| crystal | case | theory | remark | result |
|---|---|---|---|---|
| WF₆ on α-quartz SiO₂(0001) with 9.7 F per nm² | adsorbed without dissociation, 0.70/nm² | r2SCAN+rVV10 | - | distortion energy of the surface on adsorption 0.01 eV; E_def(adsorbate) 0.00 eV; E_int between the deformed adsorbate and surface -0.33 eV; non-local van der Waals contribution to the adsorption energy -0.21 eV |
| CHF3 adsorbed on bare Pd(111) | coverage 0.95 per nm², intact | r2SCAN+rVV10 | - | distortion energy of the surface on adsorption 0.00 eV; E_def(adsorbate) 0.00 eV; E_int between the deformed adsorbate and surface -0.32 eV; non-local van der Waals contribution to the adsorption energy -0.20 eV; ZPE change on adsorption 0.00 eV; highest-frequency harmonic mode of the adsorbate 3000 cm^-1 |
| Hf(NMe2)4 adsorbed on AlN(10-10), with one F on each top Al and one H on each top N | adsorbed without dissociation, 1.08/nm² | r2SCAN+rVV10 | - | distortion energy of the surface on adsorption 1.64 eV; E_def(adsorbate) 1.67 eV; E_int between the deformed adsorbate and surface -4.29 eV; non-local van der Waals contribution to the adsorption energy -1.02 eV |
| SiH2Cl2 adsorbed on GaN(10-10), with one OH on each top Ga and one H on each top N | coverage 1.01 per nm², intact | r2SCAN+rVV10 | at best metastable, as a reacted form is lower in r2SCAN+rVV10 | distortion energy of the surface on adsorption 1.02 eV; E_def(adsorbate) 2.58 eV; E_int between the deformed adsorbate and surface -4.45 eV; non-local van der Waals contribution to the adsorption energy -0.39 eV; ZPE change on adsorption 0.04 eV; highest-frequency harmonic mode of the adsorbate 2311 cm^-1 |